Calculated properties

According to r²SCAN, an ultrathin sheet of ZrPtS2Se2 (space group Pm) (thickness of 2 layers) has a calculated band gap of 0.41 eV.